Simulation summary

[DFT (r2SCAN)] La₁₂RhIr₆ (space group R-3): mean Bader charge on lanthanum atoms = 1.23 e, mean Bader charge on rhodium atoms = -1.82 e, mean Bader charge on iridium atoms = -2.16 e
[DFT (r2SCAN)] KV₂AsO₈ (space group C2/m): mean Bader charge on potassium atoms = 0.90 e, mean Bader charge on vanadium atoms = 2.28 e, mean Bader charge on arsenic atoms = 2.99 e, mean Bader charge on oxygen atoms = -1.06 e
[DFT (r2SCAN)] CoMn₂Te₄ (space group C2/m): mean Bader charge on cobalt atoms = 0.33 e, mean Bader charge on manganese atoms = 0.92 e, mean Bader charge on tellurium atoms = -0.54 e
[r2SCAN+rVV10] Rb₂PuSe₃ (space group C2/m): mean Bader charge on rubidium atoms = 0.79 e, mean Bader charge on plutonium atoms = 1.85 e, mean Bader charge on selenium atoms = -1.14 e